With HSE06 on r²SCAN geometries, we obtain for a Zn atom (bonded to 4 O; 3.09 Å from the defect) at interstitial H (charge +1; as a hydroxyl; nearest metals Zn at 2.5 Å, Ga at 2.7 Å, In at 2.8 Å, Zn at 2.9 Å and Zn at 3.0 Å) in amorphous InGaZnO4 of low density (5.53 g/cm³) (remark: such values missed their lab check; a learned potential made the glass; the sign means little, as η is near 1) a ⁶⁷Zn quadrupole coupling constant (C_Q) of 18.8 MHz.